First-principles data

Compound, Space group, Theory, Remark, Directional harmonic mean hole mass ⟨1/m_h*⟩⁻¹ [m₀]
Ba2Sb2O2Te3, C2/m, DFT-PBEsol, doubtful, 0.236